Simulation summary

Within r2SCAN on r2SCAN+rVV10 geometries, 2H-stacked MoTe2 (P63/mmc) in which rhenium substitutes for 2% of the molybdenum atoms (impurity density 2.6×10²⁰ cm⁻³) (bulk van der Waals crystal, ordered neutral dopants, lattice fixed at undoped-host r2SCAN+rVV10 values, mm2 (C2v) site, without spin-orbit coupling) (remark: not checked against measurements; another form is close in energy, and other methods may prefer it) is found to have an energy of the conduction valley at K relative to the band edge (undoped host) of 0.138 eV, a change on doping in the energy of the conduction valley at K relative to the band edge of -0.014 eV, a depth of the valence valley at K below the valence band edge (undoped host) of 0.071 eV and a change on doping in the depth of the valence valley at K below the valence band edge of -0.006 eV.